DFT results

HSE06 predicts that a (100)-oriented surface of La-Ag-Sn compound LaAg2Sn2 (space group I4/mmm) (9.0 Å thick film) (remark: doubtful: it includes the strain energy of another functional's geometry) has an E_surf of 1.07 J/m^2.
HSE06 predicts that a (001)-oriented surface of Ti-Nb-In compound Ti2NbIn (space group Cmcm) (4.7 Å thick film) (remark: doubtful: it includes the strain energy of another functional's geometry) has an E_surf of 1.78 J/m^2.
LDA gives a (001)-oriented surface of W-Pd compound WPd4 (space group I4/m) (5.7 Å thick film) (remark: doubtful: it includes the strain energy of another functional's geometry) an E_surf of 2.64 J/m^2.
PBEsol gives a (100)-oriented surface of BaYb2NiO5 (barium ytterbium nickel oxide) (space group Immm) (7.4 Å thick film) (remark: doubtful: the cells may be in different spin or electronic states, so their differences needn't come from the stated change) an E_surf of 1.26 J/m^2.
r2SCAN+rVV10 predicts that a (110)-oriented surface of Ni-Sn-Bi compound NiSn6Bi (space group C2/m) (17.1 Å thick film) has an E_surf of 0.67 J/m^2.
MACE-MPA-0+D3(BJ) (machine-learned potential) predicts that an ordered CdS0.6Se0.2Te0.2(100) slab (space group Imm2) (6.4 Å thick film) has an E_surf of 0.49 J/m^2.
PET-OMat-S (machine-learned potential) gives a (100)-oriented surface of Cu8Si (copper silicide) (space group I4/mmm) (15.0 Å thick film) an E_surf of 1.60 J/m^2.
PET-OMAD-S (machine-learned potential) predicts that the (100) surface of RbNaS (space group P4/nmm) (7.0 Å film) has an E_surf of 0.40 J/m^2.
LDA gives the (100) surface of AgPSe (space group Pnma) (12.3 Å film) (remark: doubtful: it includes the strain energy of another functional's geometry) an E_surf of 0.33 J/m^2.
HSE06 predicts that a (10-11)-oriented surface of Ta-Cr compound Ta12Cr (space group R-3m) (13.8 Å thick film) (remark: doubtful: it includes the strain energy of another functional's geometry) has an E_surf of 2.63 J/m^2.
r2SCAN+rVV10 predicts that the (010) surface of In3Ga2PAs4 (space group Cm) (6.2 Å film) (remark: doubtful: it includes the strain energy of another functional's geometry) has an E_surf of 0.79 J/m^2.
r2SCAN+SOC predicts that a (100)-oriented surface of W-Rh compound WRh3 (space group Pmmn) (4.3 Å thick film) (remark: doubtful: it includes the strain energy of another functional's geometry) has an E_surf of 2.55 J/m^2.